Simulation summary

Within r2SCAN+rVV10, tetragonal CaSbSc (space group P4/nmm) is found to have a formation energy from the elements of -1.0 eV/atom. Within r2SCAN, monoclinic AgF6Na2 (space group P2_1/c) is found to have a formation energy from the elements of -1.9 eV/atom. Within r2SCAN, monoclinic La2Sc3Si4 (space group P2_1/c) is found to have a formation energy from the elements of -0.8 eV/atom. La5SnBi4 (space group I4/m) was studied in r2SCAN+rVV10, where its formation energy from the elements equals -1.2 eV/atom. Within r2SCAN, orthorhombic O5RbRuSr2 (space group Immm) is found to have a formation energy from the elements of -2.2 eV/atom. Within r2SCAN+rVV10, monoclinic Ag2Cl6LiNa (space group C2/c) is found to have a formation energy from the elements of -1.1 eV/atom. orthorhombic Ir5Zr3 (space group Cmmm) was studied in r2SCAN, where its formation energy from the elements equals -0.9 eV/atom. trigonal CaCl6InY (space group P-31c) was studied in r2SCAN+rVV10, where its formation energy from the elements equals -2.3 eV/atom. tetragonal Ag3GeSr (space group P4/nmm) was studied in r2SCAN, where its formation energy from the elements equals -0.3 eV/atom. Within r2SCAN, tetragonal Ni2ScY (space group P4/mmm) is found to have a formation energy from the elements of -0.4 eV/atom. Within r2SCAN, trigonal Cs2F6Te (space group P-3m1) is found to have a formation energy from the elements of -2.6 eV/atom. orthorhombic FeNiSi (space group Pnma) was studied in r2SCAN, where its formation energy from the elements equals -0.4 eV/atom.